First-principles data

rocksalt SSn (space group Fm-3m, No. 225), with the lattice vectors of PbS
functional: PBEsol
speed of sound (longitudinal, polycrystalline): 4.120 km/s
v_t (polycrystal): 2.460 km/s
Debye temperature Θ_D from the average sound velocity: 275.0 K
measured: unstrained SSn (Pnma): longitudinal speed of sound 3715 m/s (ultrasonic pulse echo), transverse speed of sound 1701 m/s (ultrasonic pulse echo), Debye temperature 190 K (effective lattice temperature seen by Sn, high-temperature region, 119Sn Mössbauer recoil-free fraction)

ScSi3 (scandium silicide) (space group Pm-3m, No. 221), with the lattice vectors of ScGa3
functional: LDA
speed of sound (longitudinal, polycrystalline): 6.011 km/s
v_t (polycrystal): 3.283 km/s
Debye temperature Θ_D from the average sound velocity: 431.6 K

Cs2PtH6 (cesium platinum hydride) (space group Fm-3m, No. 225)
functional: MACE-MPA-0 (machine-learned potential)
speed of sound (longitudinal, polycrystalline): 2.579 km/s
v_t (polycrystal): 1.359 km/s
Debye temperature Θ_D from the average sound velocity: 166.6 K

SnOS (space group P213)
functional: MACE-MPA-0 (machine-learned potential)
speed of sound (longitudinal, polycrystalline): 4.201 km/s
v_t (polycrystal): 1.342 km/s
Debye temperature Θ_D from the average sound velocity: 180.7 K